HSE06-D3//r²SCAN+rVV10 predicts that NH2 adsorbate on OH/NH-terminated β-Si3N4(0001) (6.0 OH nm⁻², 6.0 NH nm⁻²) (0.67 intact molecules per nm²) (remark: not checked against measurements; the surface is metastable, as it has a lower form) has a binding energy to the surface (negative if bound) of -0.53 eV.
RPBE//rev-vdW-DF2 gives the surface reaction CH2C(C)C(ads) + O(ads) → CHC(C)C(ads) + OH(ads) on Ru(10-15) (remark: not checked against measurements) an energy of reaction with all species adsorbed separately of 1.03 eV.
ωB97X-D3(BJ) gives gaseous SeOF2⁻ (doublet, anion of: difluorooxoselenium) a distance between Se and O of 1.625 Å, a Se–F distance (center to ligand) of 1.946 Å, a F–Se–F interatomic angle of 169 degrees, a smallest fluorine–selenium–oxygen angle of 95 degrees and a maximum bond angle θ(F-Se-O) of 96 degrees.
PBE0-D3(BJ)//ωB97X-D3(BJ) predicts that the gas-phase electron-impact dissociative ionization IrBr3 + e⁻ → Br⁺ + IrBr2 + 2e⁻ (remark: not checked against measurements) has an Eth (thermochemical, 0 K) of 13.91 eV.
DFT-r2SCAN predicts that slip by 1/3[1-100] on (0001) in CdS (space group P63mc) (in the glide set, under 3% compressive strain along the plane's normal, counting the work against that constant stress) (remark: not checked against measurements) has an unstable stacking fault energy γ_usf with relaxation only normal to the slip plane of 726 mJ/m², a normalised shear displacement at the peak of the γ-line, out-of-plane relaxation only of 0.5, a peak restoring shear stress from the GSFE curve, normal-only relaxation of 9.99 GPa and a generalised stacking fault energy at complete slip, with relaxation restricted to the normal direction of 18.5 mJ/m².
harmonic transition-state theory on rev-vdW-DF2 predicts that surface decomposition of SiF3* to SiF2* + F* on the Si termination of NiSi2(111) (remark: this method missed its lab check on barriers) has a log10 of the forward rate constant in s⁻¹ at 200 °C of 1.7, a log10 of the forward rate constant in s⁻¹ at 300 °C of 3.6, a log10 of the forward rate constant in s⁻¹ at 400 °C of 4.9 and a log10 of the reverse rate constant in s⁻¹ at 300 °C, per site at unit coverages of 6.6.
scalar-relativistic Hartree-Fock gives a free pair of neutral carbon and zirconium atoms (lowest state found, referenced to the free atoms) (remark: not checked against measurements) a V(r = 0.9 Å) of 65.09 eV, a V(r = 1 Å) of 37.76 eV, a V(r = 1.1 Å) of 21.49 eV, a V(r = 1.2 Å) of 11.62 eV, a V(r = 1.3 Å) of 5.670 eV and a V(r = 1.4 Å) of 2.234 eV.
PBEsol with a finer k-mesh on r²SCAN+rVV10 geometries predicts that ferroelectric orthorhombic (Pca2_1) HfO2(001) sandwiched between CoAl(110) electrodes under short-circuit conditions (MFM stack with abrupt interfaces, single-domain FE of 8 cation layers, CsCl-type CoAl strained to the FE lattice, P counted from nonpolar cubic fluorite) (remark: the same calculation in HSE06 missed its lab check; the electrode is strained by up to 7.3%) has an n-type SBH (polarization away from the interface) of 1.52 eV, an n-type SBH (polarization into the interface) of 2.35 eV, a Φp (P pointing away from the interface) of 2.94 eV and a hole barrier height for polarization directed toward the interface of 2.11 eV.
PBEsol on r²SCAN+rVV10 geometries predicts that rutile-phase TiO2 with 1 substitutional Hf on the Ti sublattice per 8-formula-unit supercell (film orientation: (101), in-plane lattice: clamped to IrO2, space group: P-1, axes: ideal rutile cell) (remark: this method missed its lab check; for one orientation of the dopants) has an ion-clamped dielectric constant in the a direction of 7.12, an ε∞ along b of 6.85 and an ε∞ along c of 8.13.
r²SCAN+rVV10 gives the reaction Si-H + NH3 → Si-NH2 + H2 of one molecule with one Si-H bond in hydrogenated amorphous silicon carbide (SiC:H) with 42% H (modelled as Si40C44H60) (at one 1.49 Å bond picked for a low transition state, with the attacked Si bonded to 1 H and 3 C, and the leaving H to 1 Si, with the molecule beside it, before it reacts) (remark: the glass is a bond-switching model) a r(Si_attacked–H_leaving) of 1.49 Å, a distance of the molecule's nitrogen atom from the attacked silicon atom of 3.84 Å, a d(N_molecule–H_transferred) of 1.02 Å and a distance between the leaving H and the transferred H of 3.80 Å.
DFT-HSE06 predicts that polar orthorhombic (Pca21) HfO2 with La on 12.5% of the cation sites, Ge on 6.25% of the cation sites and compensating vacancies on 3.12% of the O sites (stress-free, one quasi-random Hf26La4Ge2O62 cell, single domain, axis 1 the long one and 3 along the polarization as counted from fluorite) (remark: not checked against measurements; the polar phase is strongly distorted) has an effective piezoelectric coefficient d33,f of a clamped film along c of -5.35 pm/V.
r²SCAN+rVV10 gives SiCl4 on Cl-terminated Si0.5Ge0.5(100)-(2×1), with one Cl per dimer atom (0.82 intact molecules per nm²) (remark: not checked against measurements; one random arrangement of the alloy) a binding energy to the surface (negative if bound) of -0.29 eV.
ωB97M-V/SMD//B3LYP-D4 gives the third transition state in the aqueous cleavage of the Si-N bond of Si(OSiH3)2(NH2)-NHSiH3 (a cluster model of silicon oxynitride) by acid hydrolysis with H3O⁺ (3 further explicit waters, etchant at 1 mol/L, associative path; at this point: H transfer) a Si-N WBO (bond to leaving group) of 0.62, an IAO partial charge of the central Si of 1.82 e and a q_IAO(leaving N) of -1.07 e.
r²SCAN + Kubo-Greenwood on PBEsol geometries gives randomly distributed Ti_Si substitutional defects in orthorhombic TiSi2 (titanium disilicide) (space group Cmcm) (c = 6.1/100 per lattice site, or 9% relative to Si sites only, static ions, directional average) (remark: not checked against measurements) a residual electrical resistivity of 186 μΩ cm and a concentration-normalised residual resistivity of the defects of 31 μΩ cm per % of sites.
RPBE on r²SCAN geometries gives Si substituting for N at the unstable stacking fault for 1/2[1-10] slip on (110) in cubic TiN (titanium nitride) (space group Fm-3m) (remark: not checked against measurements) a ΔE_seg (site adjacent to the fault plane, nearest position, negative = segregation favored) of -0.893 eV.
rev-vdW-DF2 gives cleavage of hydrogen from surface-bound CH3N, with CH2N and H both staying adsorbed, on tetragonal WSi2(112) terminated by silicon (remark: the surface itself rearranges) a carbon-hydrogen distance in the activated complex (bond being broken) of 1.76 Å, an abs(ν_imag) at the TS, rigid slab of 765 cm^-1, a net charge on the adsorbate at the saddle point (Bader partitioning) of -1.61 e and a ZPE difference between transition state and initial state of -0.18 eV.
ωB97M(2)//PBE0-D3(BJ) gives the gas-phase reaction AlH2(CH3O) → AlH2 + CH3O (remark: not checked against measurements) a reaction enthalpy ΔrH at T = 298 K of 484.8 kJ/mol.
CCSD(T)//ωB97X-D3(BJ) gives the VI3⁺ + I + 2e⁻ channel in electron ionization of gaseous VI4 (remark: not checked against measurements; some of this molecule's thresholds have a large triples correction; includes a large, rough spin-orbit shift) an Eth (thermochemical, 0 K) of 10.10 eV.
HSE06 on r²SCAN geometries predicts that an O atom (bonded to 1 In and 2 Ga; to 1 In, 2 Ga and 1 Zn without the defect; 1.89 Å from the defect) at interstitial H (charge +1; as a hydroxyl; nearest metals In at 2.6 Å, In at 2.7 Å, In at 2.8 Å, Ga at 2.8 Å and Zn at 2.9 Å) in amorphous InGaZnO4 (cooled at 270 K/ps) (remark: such values missed their lab check; a learned potential made the glass; includes a lasting rearrangement of the glass) has a ¹⁷O QCC (C_Q) of 4.79 MHz.
r²SCAN+rVV10 predicts that a free-standing Hf0.5Zr0.5O2 slab (parent phase: monoclinic P21/c, orientation: (100), cation layers: 6) (alternate-plane Hf/Zr ordering, N-for-O substitution at 1 × (2 for 3) per 27 Å² of each face) (remark: not checked against measurements; the k-mesh can miss a band edge) has an electron affinity from the bulk CBM, averaged over both surfaces of 1.68 eV.
HSE06-D3(BJ)//r²SCAN+rVV10 gives the reaction LaCl* + 2 F* → La vacancy + LaF2Cl(g) at a top La atom (originally bonded to 9 F) on LaF3(0001) (1.33 nm² supercell) (remark: not checked against measurements) an E_des of the etch product of 6.11 eV.
binary-encounter-Bethe (BEB) theory on Hartree-Fock orbitals with an ωB97M-V threshold predicts that gaseous IrCp(CO)2 (name: dicarbonyl(cyclopentadienyl)iridium) (remark: not checked against measurements; Hartree-Fock's electronic state may differ from DFT's) has a peak total electron-impact ionisation cross-section of 20.6 Å² and an electron impact energy at maximum σ_ion of 82 eV.
PBE0-D3(BJ)/SMD//B3LYP-D4 predicts that the aqueous-phase reaction of H2O with the hydrogen-terminated Si10 cage that cleaves the SiHF-Si bond at an edge site representing the (100) surface (neat H₂O, associative path, 3 added explicit H₂O) (remark: this method missed its lab check) has a Gibbs energy of activation at 25 °C taken as the largest increase from the reactants or any preceding minimum of 74.4 kJ/mol and a per-bond log10 TST rate (rate in s⁻¹) in water alone at T = 25 °C of -0.2.
scalar-relativistic ωB97M-V gives a free pair of neutral aluminum and strontium atoms (lowest-energy electronic solution found, head-on encounter, energy as ECM) (remark: not checked against measurements) a distance of closest approach at 1000 eV of 0.505 Å and a distance of closest approach at 3000 eV of 0.3295 Å.
rev-vdW-DF2 gives dissociation of surface-bound cyclo[CH2CH2CH2CH2CH] into cyclo[CH2CH2CH2CHCH]* and H* on Al3Ta(110) terminated by Al a carbon-hydrogen distance in the activated complex (bond being broken) of 1.95 Å, an abs(ν_imag) at the TS, rigid slab of 317 cm^-1, a net charge on the adsorbate at the saddle point (Bader partitioning) of -0.82 e and a ZPE difference between transition state and initial state of -0.15 eV.
detailed balance with unit sticking on RPBE//rev-vdW-DF2 predicts that Al(C2H5)2F* on Al/Ir-terminated IrAl(110) (remark: the same calculation in rev-vdW-DF2 missed its lab check on binding energies) has a log10 of the desorption rate constant in s⁻¹ at 200 °C of 9.9, a log10 of the desorption rate constant in s⁻¹ at 300 °C of 11.6 and a log10 of the desorption rate constant in s⁻¹ at 400 °C of 12.7.
PBE0-D3(BJ)//ωB97X-D3(BJ) gives the exchange reaction SnCl4(g) + Si2H6(g) → SnHCl3(g) + SiH3SiH2Cl(g) (remark: not checked against measurements) an enthalpy change of the reaction at 298 K of -16.9 kJ/mol.
rev-vdW-DF2 predicts that OSiO on Ni-terminated δ-Ni2Si(100), axes b < a < c has a minimum bond length from adsorbed-species oxygen to surface nickel of 1.96 Å, a minimum bond length from adsorbed-species silicon to surface nickel of 2.17 Å, a nearest-neighbour distance from adsorbate Si to surface Si of 2.58 Å, a minimum bond length from adsorbed-species oxygen to surface silicon of 1.75 Å and a longest intra-adsorbate O-Si bond length of 1.67 Å.
ωB97M-V//ωB97X-D3(BJ) predicts that the gas-phase dissociative ionization e⁻ + PH(NMe2) → P(NMe2) + H⁺ + 2 e⁻ (remark: not checked against measurements) has an Eth (thermochemical, 0 K) of 16.55 eV.
HSE06 on r²SCAN+rVV10 geometries gives P21/c-HfO2 (film constrained in plane to the (101) net of the polar phase, biaxially strained by 0%, in its own energetically favored orientation) (remark: not checked against measurements; the monoclinic phase is strongly distorted) a highest occupied state relative to that of the polar Pca2_1 film (anion alignment) of -0.22 eV and a conduction-band-minimum shift from the polar Pca21 film's value, anion-aligned of 0.04 eV.
ωB97M-V//ωB97X-D3(BJ) predicts that the gas-phase dissociation Ga(iPr)3⁻ → Ga(iPr)2⁻ + iPr (remark: not checked against measurements) has a fragmentation energy at 0 K of 1.74 eV.
rev-vdW-DF2 gives 3-atom Rh cluster on α-cristobalite SiO2(101) with 4.9 Cl per 100 Å² (putative global minimum, unreacted with the surface) (remark: the same calculation in r2SCAN+rVV10 missed its lab check; rests on an intact structure that is metastable against reacting with the surface; the heaped form may be barely stable, or a saddle) a cluster binding energy per atom vs. separated adatoms on the surface (positive = bound) of 1.00 eV, a binding energy of one atom to the rest of the adsorbed cluster, relative to an isolated adatom (positive if bound) of 1.88 eV, an E_form per atom (vs. bulk metal) of 3.46 eV and an average binding energy per atom of the supported cluster, free-atom reference (positive = bound) of 2.65 eV.